Crystal	Theory	Interfacial work of separation [J/m^2]	Shortest interatomic distance across the interface [Å]	Interface dipole (ID) [eV]
film of tetragonal Cu2ZnGeS4(103) on tetragonal CuInS2(103), fit 2	r2SCAN+rVV10	1.58	2.28	-0.382